## CoCuF₆ (R-3), Rh on the Co site (Rh_Co), on 1 of 4 sublattice sites
r2SCAN+rVV10 results
remark: doubtful: the cells may differ in a second way, such as a distortion that only some of them made, so their differences needn't come from the stated change
density of states within about 0.4 eV of the Fermi energy: 0.242 states/eV per atom
spin polarisation of the electronic states near the Fermi level: -83.79 %

## As₃W₂ (C2/m)
HSE06 results
density of states within about 0.4 eV of the Fermi energy: 0.260 states/eV per atom

## MoNb₂Se₁₀Ta₂ (R3m), neutral missing Se atom (v_Se) (site 2 of 10), 45-atom supercell
HISS results
density of states within about 0.4 eV of the Fermi energy: 0.412 states/eV per atom

## Al₃Ti (I4/mmm)
mBEEF results
density of states within about 0.4 eV of the Fermi energy: 0.366 states/eV per atom

## WRu2Pt (P4/mmm)
r2SCAN-L results
density of states within about 0.4 eV of the Fermi energy: 0.591 states/eV per atom

## N₃Y₂Zr (I4/mmm)
PBEsol results
density of states within about 0.4 eV of the Fermi energy: 0.186 states/eV per atom

## Mg₂Si (P-62m), neutral native Si interstitial (Siᵢ), 54-atom supercell
HSE06 results
density of states within about 0.4 eV of the Fermi energy: 0.097 states/eV per atom

## Pt₆WZn (P4/mmm), neutral missing Pt atom (v_Pt) (next to 8 Pt, 2 W and 2 Zn), 32-atom supercell
r2SCAN+SOC results
density of states within about 0.4 eV of the Fermi energy: 0.514 states/eV per atom